Simulation summary

r²SCAN+U predicts that ZnMn₄Fe₂O₇ [P1̄, No. 2] has a volumetric mass density of 5.70 g/cm^3.
the Bethe-Salpeter equation (on r²SCAN's bands) predicts that LiBePO₄ (lithium beryllium phosphate) [I4̄, No. 82] has a BSE binding energy of the lowest singlet exciton of 1.549 eV, an energy offset ΔE of the lowest optically bright exciton from the lowest singlet state of 0.000 meV, a splitting between the lowest singlet and the first non-dark singlet of 0.000 meV, a total oscillator strength f_tot of the first bright exciton of 0.70 per nm³, an oscillator strength f of the lowest-energy bright exciton, maximized over light polarization of 1.1 per nm³ and a singlet–triplet energy gap ΔEST of 378.9 meV.
HSE06 hybrid DFT gives K₃Ag₃As₂ [R3̄m, No. 166] an E_f of -0.41 eV atom⁻¹.
DFT (PBE) predicts that Pb₃O₂Te [P2₁/m, No. 11] has a mean atomic volume of 26.8 Å^3/atom.